Computed values

gas-phase silylation Cu(P(CH3)3)(acac) + Si2H6 → Cu(P(CH3)3)(SiH3) + SiH3OC(CH3)(CHC(CH3)(O)), acac: acetylacetonate by transition-state theory with Eckart tunneling on PW6B95-D3(BJ)//ωB97X-D3(BJ) (remark: not checked against measurements) -> base-10 logarithm of the limiting high-pressure rate constant k∞ in cm³ molecule⁻¹ s⁻¹ at 100 °C -24.2, base-10 logarithm of the limiting high-pressure rate constant k∞ in cm³ molecule⁻¹ s⁻¹ at 200 °C -22.4, base-10 logarithm of the limiting high-pressure rate constant k∞ in cm³ molecule⁻¹ s⁻¹ at 300 °C -21.2, base-10 logarithm of the limiting high-pressure rate constant k∞ in cm³ molecule⁻¹ s⁻¹ at 400 °C -20.4
the gas-phase ligand exchange SiH3N(CH3)2 + SiH(CH3)3 → SiH4 + Si(CH3)3(N(CH3)2) by transition-state theory with Eckart tunneling on ωB97M-V//ωB97X-D3(BJ) (remark: not checked against measurements) -> base-10 logarithm of the limiting high-pressure rate constant k∞ in cm³ molecule⁻¹ s⁻¹ at 100 °C -32.4, base-10 logarithm of the limiting high-pressure rate constant k∞ in cm³ molecule⁻¹ s⁻¹ at 200 °C -28.9, base-10 logarithm of the limiting high-pressure rate constant k∞ in cm³ molecule⁻¹ s⁻¹ at 300 °C -26.6, base-10 logarithm of the limiting high-pressure rate constant k∞ in cm³ molecule⁻¹ s⁻¹ at 400 °C -25.0
the gas-phase protolysis TaF5 + HBr → TaBrF4 + HF by transition-state theory with Eckart tunneling on ωB97M-V//ωB97X-D3(BJ) (remark: this method missed its lab check on rates) -> base-10 logarithm of the limiting high-pressure rate constant k∞ in cm³ molecule⁻¹ s⁻¹ at 100 °C -16.6, base-10 logarithm of the limiting high-pressure rate constant k∞ in cm³ molecule⁻¹ s⁻¹ at 200 °C -15.8, base-10 logarithm of the limiting high-pressure rate constant k∞ in cm³ molecule⁻¹ s⁻¹ at 300 °C -15.3, base-10 logarithm of the limiting high-pressure rate constant k∞ in cm³ molecule⁻¹ s⁻¹ at 400 °C -14.9
gas-phase reaction WCl5I + HI → WCl4I2 + HCl by transition-state theory with Eckart tunneling on CCSD(T)//ωB97X-D3(BJ) (remark: the same calculation in ωB97M-V missed its lab check on rates; its basis overbinds saddles with such heavy atoms, so the barrier is probably too low) -> base-10 logarithm of the limiting high-pressure rate constant k∞ in cm³ molecule⁻¹ s⁻¹ at 100 °C -28.6, base-10 logarithm of the limiting high-pressure rate constant k∞ in cm³ molecule⁻¹ s⁻¹ at 200 °C -25.3, base-10 logarithm of the limiting high-pressure rate constant k∞ in cm³ molecule⁻¹ s⁻¹ at 300 °C -23.2, base-10 logarithm of the limiting high-pressure rate constant k∞ in cm³ molecule⁻¹ s⁻¹ at 400 °C -21.7
homogeneous gas reaction NiCl2 + GeH3 → NiCl + GeH3Cl (abstraction route) by transition-state theory with Eckart tunneling on CCSD(T)//ωB97X-D3(BJ) (remark: not checked against measurements; in ωB97M-V at 300 °C it's limited by collisions, so only an upper bound; overstated, as the saddle lies below the reactants; its basis overbinds saddles with such heavy atoms, so the barrier is probably too low) -> base-10 logarithm of the limiting high-pressure rate constant k∞ in cm³ molecule⁻¹ s⁻¹ at 100 °C -9.5, base-10 logarithm of the limiting high-pressure rate constant k∞ in cm³ molecule⁻¹ s⁻¹ at 200 °C -9.4, base-10 logarithm of the limiting high-pressure rate constant k∞ in cm³ molecule⁻¹ s⁻¹ at 300 °C -9.4, base-10 logarithm of the limiting high-pressure rate constant k∞ in cm³ molecule⁻¹ s⁻¹ at 400 °C -9.4
oxidative addition reaction IrCl(CO)3 + SiH2Cl2 → Ir(SiH2Cl)Cl2(CO)3 in the gas phase by transition-state theory with Eckart tunneling on PW6B95-D3(BJ)//ωB97X-D3(BJ) (remark: the same calculation in ωB97M-V missed its lab check on rates; may be far slower at low pressure) -> base-10 logarithm of the limiting high-pressure rate constant k∞ in cm³ molecule⁻¹ s⁻¹ at 100 °C -30.2, base-10 logarithm of the limiting high-pressure rate constant k∞ in cm³ molecule⁻¹ s⁻¹ at 200 °C -27.1, base-10 logarithm of the limiting high-pressure rate constant k∞ in cm³ molecule⁻¹ s⁻¹ at 300 °C -25.0, base-10 logarithm of the limiting high-pressure rate constant k∞ in cm³ molecule⁻¹ s⁻¹ at 400 °C -23.5
oxygen atom transfer between RuCl4 and N2O to give RuOCl4 and N2 in the gas phase by transition-state theory with Eckart tunneling on r2SCAN-D4//ωB97X-D3(BJ) (remark: the same calculation in ωB97M-V missed its lab check on rates; a ground state's spin is unsure; spin-contaminated; a far lower saddle may exist) -> base-10 logarithm of the limiting high-pressure rate constant k∞ in cm³ molecule⁻¹ s⁻¹ at 100 °C -27.6, base-10 logarithm of the limiting high-pressure rate constant k∞ in cm³ molecule⁻¹ s⁻¹ at 200 °C -24.5, base-10 logarithm of the limiting high-pressure rate constant k∞ in cm³ molecule⁻¹ s⁻¹ at 300 °C -22.3, base-10 logarithm of the limiting high-pressure rate constant k∞ in cm³ molecule⁻¹ s⁻¹ at 400 °C -20.8
gas-phase reaction Ta(CH3O)I4 + CH3OH → Ta(CH3O)2I3 + HI by transition-state theory with Eckart tunneling on PW6B95-D3(BJ)//ωB97X-D3(BJ) (remark: the same calculation in ωB97M-V missed its lab check on rates) -> base-10 logarithm of the limiting high-pressure rate constant k∞ in cm³ molecule⁻¹ s⁻¹ at 100 °C -14.3, base-10 logarithm of the limiting high-pressure rate constant k∞ in cm³ molecule⁻¹ s⁻¹ at 200 °C -14.5, base-10 logarithm of the limiting high-pressure rate constant k∞ in cm³ molecule⁻¹ s⁻¹ at 300 °C -14.5, base-10 logarithm of the limiting high-pressure rate constant k∞ in cm³ molecule⁻¹ s⁻¹ at 400 °C -14.5
the gas-phase protolysis NbCl2F3 + HCl → NbCl3F2 + HF by transition-state theory with Eckart tunneling on PBE0-D3(BJ)//ωB97X-D3(BJ) (remark: the same calculation in ωB97M-V missed its lab check on rates) -> base-10 logarithm of the limiting high-pressure rate constant k∞ in cm³ molecule⁻¹ s⁻¹ at 100 °C -16.8, base-10 logarithm of the limiting high-pressure rate constant k∞ in cm³ molecule⁻¹ s⁻¹ at 200 °C -16.1, base-10 logarithm of the limiting high-pressure rate constant k∞ in cm³ molecule⁻¹ s⁻¹ at 300 °C -15.6, base-10 logarithm of the limiting high-pressure rate constant k∞ in cm³ molecule⁻¹ s⁻¹ at 400 °C -15.2
homogeneous gas reaction Ti(CH3)Cl3 + CH3 → Ti(CH2)Cl3 + CH4 (abstraction route) by transition-state theory with Eckart tunneling on PW6B95-D3(BJ)//ωB97X-D3(BJ) (remark: not checked against measurements) -> base-10 logarithm of the limiting high-pressure rate constant k∞ in cm³ molecule⁻¹ s⁻¹ at 100 °C -15.7, base-10 logarithm of the limiting high-pressure rate constant k∞ in cm³ molecule⁻¹ s⁻¹ at 200 °C -15.3, base-10 logarithm of the limiting high-pressure rate constant k∞ in cm³ molecule⁻¹ s⁻¹ at 300 °C -14.9, base-10 logarithm of the limiting high-pressure rate constant k∞ in cm³ molecule⁻¹ s⁻¹ at 400 °C -14.6
the gas-phase insertion VCl4 + SiF2 → V(SiClF2)Cl3 by transition-state theory with Eckart tunneling on PW6B95-D3(BJ)//ωB97X-D3(BJ) (remark: the same calculation in ωB97M-V missed its lab check on rates; overstated, as the saddle lies below the reactants; may be far slower at low pressure) -> base-10 logarithm of the limiting high-pressure rate constant k∞ in cm³ molecule⁻¹ s⁻¹ at 100 °C -12.8, base-10 logarithm of the limiting high-pressure rate constant k∞ in cm³ molecule⁻¹ s⁻¹ at 200 °C -13.0, base-10 logarithm of the limiting high-pressure rate constant k∞ in cm³ molecule⁻¹ s⁻¹ at 300 °C -13.1, base-10 logarithm of the limiting high-pressure rate constant k∞ in cm³ molecule⁻¹ s⁻¹ at 400 °C -13.2
gas-phase reaction Al(C2H5)2(CH3O) + CH3OH → Al(C2H5)(CH3O)2 + C2H6 by transition-state theory with Eckart tunneling on r2SCAN-D4//ωB97X-D3(BJ) (remark: the same calculation in ωB97M-V missed its lab check on rates; overstated, as the saddle lies below the reactants) -> base-10 logarithm of the limiting high-pressure rate constant k∞ in cm³ molecule⁻¹ s⁻¹ at 100 °C -10.3, base-10 logarithm of the limiting high-pressure rate constant k∞ in cm³ molecule⁻¹ s⁻¹ at 200 °C -11.2, base-10 logarithm of the limiting high-pressure rate constant k∞ in cm³ molecule⁻¹ s⁻¹ at 300 °C -11.8, base-10 logarithm of the limiting high-pressure rate constant k∞ in cm³ molecule⁻¹ s⁻¹ at 400 °C -12.2